DFT results

With HSE06@PBE, we obtain for AlB3Sb4 (space group Amm2) (remark: doubtful: the step to a band edge, which was taken from another method's bands, may not hold here) a calculated band gap of 0.39 eV.
With LDA, we obtain for WS3 (space group P-42_1m, no. 113) (remark: doubtful: it includes the strain energy of another functional's geometry) a formation energy of -0.15 eV/atom.
Calculations on cubic WO3 (+3% biaxial (001) strain at constant perpendicular cell length) with GW (G₀W₀@PBEsol) yield a calculated band gap of 0.77 eV. Experimentally, unstrained WO3 (phase not stated) has a band gap of 2.8 eV (orthorhombic).
With MACE-MPA-0 (machine-learned potential), we obtain for Ga2Zn3Cd3 (space group Amm2, no. 38) a lowest optical phonon at the zone centre (negative if imaginary) of 18.06 cm⁻¹.
Calculations on Nb2Ti2CN3 (space group I4/mmm, no. 139) (+2.4% shear, axes [110] and [001]) with LDA yield a calculated band gap of 0.00 eV.
Calculations on CuC5N3H4S (space group P2_1, no. 4) (under an applied pressure of 2 GPa) with r2SCAN+D3(BJ) (remark: doubtful) yield a hole mass (harmonic mean over directions) of 1.546 m_e.
Calculations on hexagonal MgCsCl3 (under biaxial strain of -4.5% in the (0001) plane) with PET-OMAD-S (machine-learned potential) yield a volume of 25.4 Å³/atom.
Calculations on Bi2ScLuO6 (space group P3m1) with HSEsol yield a calculated band gap of 2.63 eV.
Calculations on CoCrB2 (space group Pmn2_1, no. 31) with PBEsol yield a calculated band gap of 0.00 eV.
Calculations on CuO2 (space group Fd-3m, no. 227) with r2SCAN+D3(BJ) yield a density of states within about 0.4 eV of the Fermi level of 0.628 states/eV per atom, a spin polarisation near the Fermi level of 73.10 % and a largest spin moment on one atom of 0.347 μB.
With PBEsol, we obtain for MgPbZr2O6 (space group Pmm2) a mean electron effective mass of 0.55 m_e.
Calculations on CdMg4S5 (space group I-4m2, no. 119) with vdW-DF-C09 yield a calculated band gap of 2.74 eV.